First-principles data

Crystal & Symmetry & Theory & Distance to the next valence band of its spin [eV] \\
\hline
BaAgSe2O6 & C2/c, No. 15 & r2SCAN & 0.08 \\
TiTaO4 & I41md & r²SCAN+U & 0.04 \\
CuMgPtO4 & Imma & r2SCAN & 0.07 \\
LiMnVF6 & P42nm & r²SCAN+U & 0.00 \\